Simulation summary

TiMo$_3$N$_2$ (space group Imm2), indium substituting for molybdenum (In$_{Mo}$) (site 3 of 3), x_In = 16.7% / DFT (PBE) / a: 4.206 Å / cell length b: 4.440 Å / cell length c: 8.112 Å / mean distance between the dopant and its 3 nearest neighbours: 2.343 Å / per-atom volume change ΔV/V$_0$: 4.928 %
ordered Si$_{0.5}$Sn$_{0.5}$ (space group Pmm2) / DFT (PBE) / a: 4.260 Å / cell length b: 4.298 Å / cell length c: 12.16 Å / density: 4.379 g/cm3 / mean NN distance: 2.582 Å / shortest distance between non-H atoms: 2.466 Å
Al$_3$In$_3$P$_5$As (space group P1) / DFT (PBE) / V/N: 23.9 Å³ per atom
Cs$_3$KCl$_2$I$_2$ (space group I4/mmm) / DFT (PBEsol) / density: 3.356 g/cm3 / mean NN distance: 3.483 Å / a: 7.303 Å / cell length c: 14.15 Å / mean separation ⟨d⟩ between potassium and its 6 closest neighbors: 3.553 Å / mean separation ⟨d⟩ between cesium and its 6 closest neighbors: 3.636 Å